At the optB86b-vdW level, a (101) thin film of Al₄AuPd (roughly 14 Å in thickness, corresponding to a {111} face of the cubic parent) shows an electron work function of 4.48 eV.
According to r²SCAN+rVV10, the (110) surface of Y5Ir4Ni in P4/mmm (9.4 Å film) has an electron work function of 3.63 eV.
According to vdW-DF-cx, the (110) surface of Sc4ZrRh in C2/m (9.4 Å film) has an electron work function of 2.36 eV.
According to HSE03, FeCr₄Nb₅ (110) in No. 123 (6.5 Å thick film) has an electron work function of 4.48 eV.